DFT results

PBEsol ΔSCF on HSE06 geometries run on amorphous ZrO2 on amorphous Al2O3, Al atom (bonded to 5 O at 1.83 to 2.03 Å; 1.8 Å from the defect's centre; 1.7 Å into the amorphous Al2O3 from the interface) at an O vacancy (charge +2; 0.1 Å into the amorphous Al2O3 from the interface) in a stack (remark: atoms' shifts narrowly missed their lab check; one small model of the interface; includes a wider rearrangement of the stack; atoms move off their sites; the defect has rebonded away from its first site; the frozen core made Al's shifts 12% off in test molecules) finished: Al 2p core-level shift relative to the same atom in the defect-free structure = 0.62 eV, Al 2p chemical shift due to initial-state effects, relative to the same atom in the defect-free system = 0.61 eV, final-state term of ΔEB(Al 2p) relative to the same atom in the defect-free model = 0.01 eV
HSE06 ΔSCF on r2SCAN geometries run on wurtzite AlN (P6₃mc), N–Zr complex (Nᵢ–Zr_{Al}), charge -2, atom: Al with 5 N at 1.94 to 2.01 Å, 1.9 Å from the defect (remark: such values missed their lab check, which had only other elements) finished: Al 2p core-level shift relative to the perfect crystal = -1.28 eV